DFT results

Mg2CdC3N6 (space group C2/m)
functional: DFT (r2SCAN)
remark: doubtful
average electron effective mass: 1.06 m_e

Cs2 Mg2 O7 Si2 (space group No. 162)
functional: TASK
average electron effective mass: 0.86 m_e

Cs2KAt3 (space group P-3m1)
functional: DFT (r2SCAN)
average electron effective mass: 0.30 m_e

Al1 In1 Sr1 Te4 (space group No. 125)
functional: DFT (r2SCAN)
average electron effective mass: 0.24 m_e